First-principles data

r2SCAN+rVV10 run on CaGe2O5 (010) (P-1)/SnO (001) (P4/nmm) finished: work of separation W_sep = 0.47 J m⁻², shortest nearest-neighbor distance across the interface = 2.28 angstrom, interfacial dipole shift = -0.06 eV
r2SCAN+rVV10 with HSE06 band edges run on P6/mmm TiB2(10-11) on P-3m1 MgAl2C2(0001) (remark: this method failed a lab check: a barrier's change between two metals on one substrate) finished: Schottky barrier Φn = 1.79 eV, Schottky barrier Φp = 0.74 eV
DFT (r2SCAN) run on crystalline Ti3Rh in contact with amorphous HfO2, with 7 interfacial O atoms per nm² (remark: a learned potential made the glass) finished: vacuum work function of the electrode cleaved from the insulator = 4.376 eV, unrelaxed work of separation = 4.003 J m⁻²
r2SCAN+rVV10 with HSE06 band edges run on PbTiO3 (100) (P4mm)/ZrO2 (001) (P42/nmc) interface finished: valence band offset ΔEv (positive if lower in ZrO2) = 1.92 eV, conduction band offset ΔEc (positive if lower in ZrO2) = -0.91 eV
HSE06 + spin-orbit coupling run on GaSb/AlSb on AlSb(001) finished: conduction band offset ΔEc (positive if lower in GaSb) = 0.564 eV, valence band offset ΔEv (positive if lower in AlSb) = 0.513 eV, calculated energy gap of GaSb = 0.466 eV, calculated energy gap of AlSb = 1.543 eV; vs observed: the interface of GaSb with AlSb: conduction band offset 0.5 eV (AlSb's edge is the higher, superlattice), valence band offset 0.4 eV (GaSb's edge is the higher, 300 K)
r2SCAN+rVV10 with HSE06 band edges run on SnF4 (001) (I4/mmm)/CuAlTe2 (110) (I-42d) interface finished: valence band offset ΔEv (positive if lower in CuAlTe2) = -4.76 eV, conduction band offset ΔEc (positive if lower in CuAlTe2) = -1.33 eV
r2SCAN+rVV10 run on SrAg5 (10-10) (P6/mmm)/SrZn2P2 (0001) (P-3m1) finished: shortest nearest-neighbor distance across the interface = 2.52 angstrom, interfacial dipole shift = -0.94 eV
HSE06 with r2SCAN's spin-orbit shift run on Cu2WS4 on MoSTe finished: calculated energy gap of MoSTe = 1.490 eV, calculated energy gap of Cu2WS4 = 2.485 eV
r2SCAN+rVV10 with HSE06 band edges run on 1L-GaSe on a Cu (111) electrode (remark: this method failed a lab check: a barrier's change between two contacts, against spectra) finished: Schottky barrier Φn = 0.687 eV, Schottky barrier Φp = 2.301 eV
r2SCAN+rVV10 run on AlAs (110) (F-43m)/Ca4Bi2O (001) (I4/mmm) finished: work of separation W_sep = 0.43 J m⁻², shortest nearest-neighbor distance across the interface = 2.89 angstrom, interfacial dipole shift = 0.82 eV
DFT (r2SCAN) run on Ba3Cd in contact with amorphous ZrO2 (remark: a learned potential made the glass) finished: vacuum work function of the electrode cleaved from the insulator = 2.360 eV
DFT (r2SCAN) run on crystalline Nb3ZrN4 on amorphous Al2O3 (remark: a learned potential made the glass) finished: vacuum work function of the electrode cleaved from the insulator = 4.688 eV, unrelaxed work of separation = 0.906 J m⁻²